DFT results

* UPS [P4/nmm], (100) surface, thickness t = 9.3 Å: r2SCAN meta-GGA (remark: doubtful: it includes the strain energy of another functional's geometry) γ_surf 1.15 J/m2
* MgZrRh [P4/nmm], (100) surface, thickness t = 13.0 Å: PET-OMAD-S (machine-learned potential) γ_surf 1.78 J/m2
* La2Ni2Ga [Cmmm], (110) surface, thickness t = 11.3 Å: r2SCAN meta-GGA γ_surf 1.18 J/m2
* Ag2Zn2TeO6 [C2/m], (010) surface, thickness t = 13.8 Å: r²SCAN+D3(BJ) γ_surf 0.88 J/m2
* FrCuO [Cmcm], (100) surface, thickness t = 9.1 Å: HSE06 hybrid DFT γ_surf 0.20 J/m2
* LuMn2Ge2 [I4/mmm], (100) surface, thickness t = 5.8 Å: HSE06 hybrid DFT (remark: doubtful: it includes the strain energy of another functional's geometry) γ_surf 1.47 J/m2
* BaCoO2 [P3_121], (10-10) surface, thickness t = 16.4 Å: r2SCAN meta-GGA γ_surf 0.74 J/m2
* SrMg4Ga2 [Cmmm], (100) surface, thickness t = 11.3 Å: HISS (remark: doubtful: it includes the strain energy of another functional's geometry) γ_surf 0.91 J/m2
* HfTiSi [Pnma], (010) surface, thickness t = 5.5 Å: r2SCAN meta-GGA γ_surf 2.29 J/m2
* Ag2HgSI2 [Cmc2_1], (100) surface, thickness t = 13.6 Å: r²SCAN+rVV10 γ_surf 0.27 J/m2
* TiMoSi [P-62m], (10-10) surface, 11.9 Å film: PET-OMat-S (machine-learned potential) γ_surf 2.35 J/m2
* Mg3Y3PtSi2 [P-62m], (10-10) surface, thickness t = 18.6 Å: HISS+SOC (remark: doubtful: it includes the strain energy of another functional's geometry) γ_surf 1.40 J/m2
* Nb3W4Mo4 [C2/m], (110) surface, thickness t = 8.9 Å: DFT (PBEsol) γ_surf 3.28 J/m2
* LiAuP2 [C2/m], (010) surface, 8.0 Å film: r²SCAN+SOC (remark: doubtful: it includes the strain energy of another functional's geometry) γ_surf 0.78 J/m2
* Ti5NbCo4 [P4/mmm], (110) surface, thickness t = 8.3 Å: r2SCAN meta-GGA (remark: doubtful) γ_surf 2.21 J/m2
* AuInSb [P3m1], (11-20) surface, thickness t = 6.1 Å: r²SCAN+SOC (remark: doubtful: it includes the strain energy of another functional's geometry) γ_surf 0.54 J/m2